| crystal | space group | case | functional | result |
|---|---|---|---|---|
| Co5Nb | Cmmm, orthorhombic | - | MACE-MPA-0 (machine-learned potential) | bulk modulus 205 GPa |
| IrNaS2 (10-10) surface | P-3m1, trigonal | 15.7 Å thick layer | PBEsol | calculated smallest direct gap 0.205 eV |
| ZrCd3 | Pm-3m | (111) surface, 7.5 Å film | LDA | work function 4.0 eV |
| Li2In4Bi2SeS3 | C2 | - | r2SCAN | shear modulus (Hill average) 15.75 GPa; Young's modulus (Hill average) 41.22 GPa; energy of mixing from LiIn2BiSe2 and LiIn2BiS2 in the I-4m2 structure 0.463 meV/atom; Poisson's ratio (Hill average) 0.309; longitudinal speed of sound in a polycrystal 3.285 km/s; transverse speed of sound in a polycrystal 1.729 km/s |